Computed values

compound & system & theory & remark & energy relative to O on the surface [eV] \\
\hline
subsurface oxygen occupying an interstitial position in Si-terminated CoSi$_2$(111) & least tightly bound of 5 adsorbed O per cell (10.1 per nm²), incorporated at its most favorable site up to 2.58 Å into the slab, with the others kept on the surface & r2SCAN+rVV10 on rescaled rev-vdW-DF2 geometries & the same calculation in rev-vdW-DF2 missed its lab check on pure metals; the thin clean slab is slightly more stable with its upper planes slid; the layer reconstructs the surface, and other reconstructions may be lower; metastable, as a structure with a displaced host atom lies over 1 eV lower; reference state: metastable, as a structure with a displaced host atom lies lower & 0.94 \\
O incorporated interstitially just under the mixed Al–Rh termination of RhAl(110) & least tightly bound of 8 adsorbed O per cell (10.6 per nm²), incorporated at its most favorable site up to 2.15 Å into the slab, with the others kept on the surface & RPBE on rescaled rev-vdW-DF2 geometries & the same calculation in rev-vdW-DF2 missed its lab check on pure metals; the layer reconstructs the surface, and other reconstructions may be lower; a whole plane shifted sideways, so it may depend on the slab's size; metastable, as a structure with another adatom moved lies lower & 1.62 \\
subsurface interstitial O under the Al/Sc-terminated Al3Sc(111) surface & the most weakly bound atom of an adsorbed layer of 4.6 O atoms/nm² (4 per cell), with the others left on the surface, most stable site 2.15 to 4.3 Å deep & RPBE on rescaled rev-vdW-DF2 geometries & the same calculation in rev-vdW-DF2 missed its lab check on pure metals & 1.60 \\
O incorporated interstitially just under the mixed Ni–Si termination of NiSi(111) & axes b < a < c, the most weakly bound atom of an adsorbed layer of 10.4 O atoms/nm² (8 per cell), with the others left on the surface, most stable site 2.15 to 4.3 Å deep & rev-vdW-DF2 & this method missed its lab check on pure metals; the layer reconstructs the surface, and other reconstructions may be lower & 2.43 \\
O incorporated interstitially just under the mixed Al–Ir termination of IrAl(110) & 5 O* per cell, areal density 9.8 nm⁻², weakest-binding one moved to its minimum-energy site 2.15–4.3 Å under the surface, other O* staying adsorbed & BEEF-vdW on rescaled rev-vdW-DF2 geometries & the same calculation in rev-vdW-DF2 missed its lab check on pure metals; a whole plane shifted sideways, so it may depend on the slab's size; metastable, as a structure with a displaced host atom lies lower & 3.52 \\
subsurface interstitial O under the stepped Ir(211) surface & the most weakly bound atom of an adsorbed layer of 9.6 O atoms/nm² (7 per cell), with the others left on the surface, most stable site 2.15 to 4.3 Å deep & rev-vdW-DF2 & this method missed its lab check on pure metals & 2.97 \\
O at a subsurface interstitial site of Si-terminated C54-TiSi$_2$(111) & axes a < b < c, the most weakly bound atom of an adsorbed layer of 10.3 O atoms/nm² (7 per cell), with the others left on the surface, most stable site up to 2.15 Å deep & RPBE on rescaled rev-vdW-DF2 geometries & the same calculation in rev-vdW-DF2 missed its lab check on pure metals; the clean surface is partly reconstructed; metastable, as a structure with another adatom moved lies lower; reference state: metastable, as a structure with one of the layer's atoms under the surface lies lower & 0.82 \\
subsurface oxygen occupying an interstitial position in Al-terminated Al$_3$Ta(110) & least tightly bound of 3 adsorbed O per cell (4.3 per nm²), incorporated at its most favorable site up to 2.15 Å into the slab, with the others kept on the surface & rev-vdW-DF2 & this method missed its lab check on pure metals & 1.88 \\
subsurface oxygen occupying an interstitial position in Rh(100) & least tightly bound of 6 adsorbed O per cell (10.4 per nm²), incorporated at its most favorable site up to 2.15 Å into the slab, with the others kept on the surface & r2SCAN+rVV10 on rescaled rev-vdW-DF2 geometries & the same calculation in rev-vdW-DF2 missed its lab check on pure metals; the layer reconstructs the surface, and other reconstructions may be lower & 0.76 \\